rhombohedral CaAl$_2$As$_2$O$_7$ in R32, No. 155 | r2SCAN meta-GGA | incompressibility: 75 GPa
hexagonal TiS (11$\bar{2}$2) surface in P$\bar{6}$m2, No. 187 | r2SCAN meta-GGA | work function: 3.07 eV